DFT results

transition-state theory on optB88-vdW//r2SCAN+rVV10 predicts that NH3 adsorbed on a full inhibitor layer of acetic acid (bound by AcOH + OH* → C2H3O2* + H2O; 3.4 per nm²) on amorphous SiO2 with 4.1×10¹⁴ OH/cm² (A = 1.45 nm² per cell) (remark: r2SCAN+rVV10 missed its lab check on layers' densities and losses; one patch of a glass that a learned potential made; the slab has a lower form) has a Arrhenius activation energy of molecular desorption (250 °C) of 0.50 eV, a log10 of the rate constant of molecular desorption in s⁻¹ (150 °C) of 9.7, a log10 of the rate constant of molecular desorption in s⁻¹ (250 °C) of 10.8, a log10 of the rate constant of molecular desorption in s⁻¹ (350 °C) of 11.6 and a log10 of the rate constant of molecular desorption in s⁻¹ (450 °C) of 12.1.